tetragonal Mn₃Ga (001) on cubic LaMg (100) was studied in r²SCAN+rVV10, where its ideal work of separation equals 2.03 J/m^2, its shortest nearest-neighbor distance across the interface equals 2.84 Å and its contact potential equals 1.64 eV.

tetragonal NbPd₃ (001) on orthorhombic ZnSb (100) was studied in r²SCAN+rVV10 (remark: this method failed a lab check: work of separation), where its ideal work of separation equals 2.84 J/m^2.

Within r²SCAN+rVV10, orthorhombic CaSnO₃ (001) on cubic TiCoSb (110) is found to have an ideal work of separation of 2.85 J/m^2, a shortest nearest-neighbor distance across the interface of 1.79 Å and an interfacial dipole of -0.510 eV.

Within r²SCAN+rVV10, Im-3m Nb(110) on P2/c YTaO4(010) (remark: this method failed a lab check: work of separation) is found to have an ideal work of separation of 1.66 J/m^2.

P-1 HfZrO4(101) [baddeleyite (-101)] on P63/mmc BN(0001) was studied in r²SCAN+rVV10, where its ideal work of separation equals 0.445 J/m^2, its shortest nearest-neighbor distance across the interface equals 1.54 Å and its interfacial dipole equals -0.170 eV.

cubic NaCl (110) on cubic BAs (110) was studied in r²SCAN+rVV10, where its ideal work of separation equals 0.298 J/m^2, its shortest nearest-neighbor distance across the interface equals 1.92 Å and its interfacial dipole equals -1.34 eV.

Within r²SCAN+rVV10, cubic PrH₂ (111) on tetragonal CaGeN₂ (101), coincidence cell 2 (remark: this method failed a lab check: work of separation) is found to have an ideal work of separation of 1.62 J/m^2.

Within r²SCAN+rVV10, tetragonal Sn (100) on tetragonal ZnSnAs₂ (110), coincidence cell 3 (remark: this method failed a lab check: work of separation) is found to have an ideal work of separation of 0.869 J/m^2.

Within r²SCAN+rVV10, Im-3m Cr(110) on Fm-3m Au(110), fit 3 is found to have an ideal work of separation of 3.45 J/m^2, a shortest nearest-neighbor distance across the interface of 2.58 Å and a contact potential of -0.142 eV.

Within r²SCAN+rVV10, cubic TaN (100) on cubic NaI (100) (remark: this method failed a lab check: work of separation) is found to have an ideal work of separation of 0.492 J/m^2.

Within r²SCAN+rVV10, I41/amd Mo2N(001) on Fd-3m Si(100) (remark: this method failed a lab check: work of separation) is found to have an ideal work of separation of 2.83 J/m^2.

Within r²SCAN+rVV10, orthorhombic Ca₂SnO₄ (010) on hexagonal BN (0001) is found to have an ideal work of separation of 0.691 J/m^2, a shortest nearest-neighbor distance across the interface of 1.53 Å and an interfacial dipole of -1.54 eV.

orthorhombic CaSc₂O₄ (001) on trigonal ZrSe₂ (0001) was studied in r²SCAN+rVV10, where its ideal work of separation equals 0.401 J/m^2, its shortest nearest-neighbor distance across the interface equals 2.82 Å and its interfacial dipole equals -0.213 eV.

Within r²SCAN+rVV10, cubic Cu₃TaS₄ (110) on tetragonal CuGaSe₂ (110) is found to have an ideal work of separation of 0.696 J/m^2, a shortest nearest-neighbor distance across the interface of 2.30 Å and an interfacial dipole of -0.293 eV.

Within r²SCAN+rVV10, cubic Pt (111) on hexagonal NbGe₂ (0001) is found to have an ideal work of separation of 4.57 J/m^2, a shortest nearest-neighbor distance across the interface of 2.43 Å and a contact potential of 1.45 eV.

Within r²SCAN+rVV10, tetragonal Co₂B (110) on tetragonal MnPt (110) is found to have an ideal work of separation of 3.88 J/m^2, a shortest nearest-neighbor distance across the interface of 2.46 Å and a contact potential of 0.259 eV.